Calculated properties

crystal & system & functional & remark & ΔE_strain relative to the unstrained structure [meV per formula unit] & average in-plane normal stress (positive in tension) [GPa] \\
\hline
perovskite-structured KTaO3 & (111) film at +2% biaxial strain, space group Cm & DFT (LDA) & not checked against measurements & 56.3 & 7.2 \\